DFT results

| Formula | Space group | Case | Method | Distance from magnesium to the furthest atom in its first coordination sphere [angstrom] | (001) out-of-plane strain [%] |
|---|---|---|---|---|---|
| ordered MgS0.6Se0.4 | Cm, monoclinic | biaxial ε∥ = +2.4%, (001) plane | r2SCAN | 2.598 | -2.944 |